Computed values

## VSBr (space group P21/m)
r2SCAN+rVV10 results
shear modulus: 25 GPa
Young's modulus: 59 GPa

## Sr2HfS3 (space group P63/mmc)
r2SCAN+rVV10 results
net magnetic moment: 0.0 μB/atom

## SnSiF (space group P1), spin-restricted
r2SCAN+rVV10 results
density: 4.33 g/cm³
cohesive energy: 4.38 eV/atom
states at Fermi level: 0.126 per eV per atom

## Sr2AuSb (space group Fm-3m)
r2SCAN+rVV10 results
theoretical band gap: 0.8 eV

## Y3NiBS7 (space group P63)
r²SCAN results
density: 4.06 g/cm³
energy above competing phases: 7 meV/atom
cohesive energy: 5.34 eV/atom

## Hf4CrC3P2 (space group P-3m1)
r²SCAN results
density: 10.33 g/cm³
energy above competing phases: -1 meV/atom
cohesive energy: 6.91 eV/atom
states at Fermi level: 0.20 per eV per atom

## TiIrF5 (space group Amm2)
r2SCAN+U results
formation energy: -2.7 eV/atom

## Fe3VS4 (space group Cc)
HSE results
theoretical band gap: 1.7 eV

## MnO2 (space group Pa-3)
r2SCAN+U results
net magnetic moment: 0.0 μB/atom

## AlCr3Te6 (space group P-31m)
r²SCAN results
net magnetic moment: 0.9 μB/atom

## TaPtCu (space group Pnma)
r²SCAN results
net magnetic moment: 0.0 μB/atom

## Li7NiPd12B4 (space group R3)
r²SCAN results
remark: the magnetic order is undecided
largest atomic moment: 0.99 μB
magnetisation: 0.00 T
size of the spin polarisation at Fermi level: 0.00 %
lead of parallel spins over the best other order: -2 meV per magnetic atom

## silver antimony disulfide (AgSbS2) (space group Fd-3m)
r²SCAN results
shear modulus: 21 GPa
Young's modulus: 57 GPa

## LuCuZnAs2 (space group P3m1)
r²SCAN results
volume: 19 Å³/atom

## CaPtGa2O5 (space group P21/m)
r²SCAN results
density: 6.93 g/cm³
energy above competing phases: 68 meV/atom
cohesive energy: 5.04 eV/atom

## PO (space group P-1)
HSE results
theoretical least direct gap: 1.40 eV